Computed values

| compound | space group | case | functional | remark | total spin moment per cell [μ_B] | largest local magnetic moment (spin contribution) [μ_B] |
|---|---|---|---|---|---|---|
| Ga₂AlPAs₂ | P3m1, no. 156 | neutral Cu at an interstitial site (Cuᵢ), 24-atom supercell | PBE+D3 | doubtful | 0.158 | 0.013 |
| Ga₃Al₃As₅Sb | P3m1, no. 156 | neutral vacant As site (Va_As) (site 2 of 5), 36-atom supercell | DFT-PBEsol | doubtful: the moment doesn't fit the electron count, so bands are partly filled on this k-mesh | 0.648 | 0.034 |
| CaFCl | P6₃/mmc, no. 194 | Sc at the Ca position (Sc_Ca), 1 of 8 replaced | DFT-PBE | - | 1 | 0.509 |
| cubic strontium chloride | - | neutral H at an interstitial site (Hᵢ), 24-atom supercell | LAK | - | 1 | 0.369 |
| Ge₁₁Si | P3m1, no. 156 | neutral vacant Ge site (Va_Ge) (site 5 of 11), 48-atom supercell | DFT-PBE | doubtful | 0.222 | 0.047 |
| ordered SrHf₀.₅Ti₀.₅O₃ | I4/m, no. 87 | N at the O position (N_O) (6-fold site), 1 of 18 replaced | DFT-PBE | doubtful | 1 | 0.446 |
| ordered LuTa₀.₅Nb₀.₅O₄ | P2, no. 3 | neutral vacant Lu site (Va_Lu) (site 2 of 2), 24-atom supercell | DFT (r2SCAN) | - | 3 | 0.497 |
| Al5P4As | I-4 | neutral As vacancy, 40-atom cell | DFT-PBE | - | 0.998 | 0.037 |
| In₃GaAl₂P₆ | P3m1, no. 156 | neutral vacant In site (Va_In) (site 1 of 3), 36-atom supercell | DFT-PBEsol | doubtful | 0.178 | 0.015 |
| GdInN₂ | R-3m, no. 166 | neutral Gd-on-In antisite (Gd_In), 28-atom supercell | DFT-PBE | - | 56 | 6.763 |
| titanium dioxide-II | Pbcn, no. 60 | Ga at the Ti position (Ga_Ti), 12.5% Ga doping | DFT-PBE | - | 0.974 | 0.180 |
| Li6SbBi | R-3m | Mg substituting for Li (next to 1 Bi, 10 Li and 3 Sb), under -0.5% of biaxial strain in the (0001) plane ({111} on the underlying cubic axes), 1 in 24 | SCAN | doubtful: the moment doesn't fit the electron count, so bands are partly filled on this k-mesh | 0.778 | 0.027 |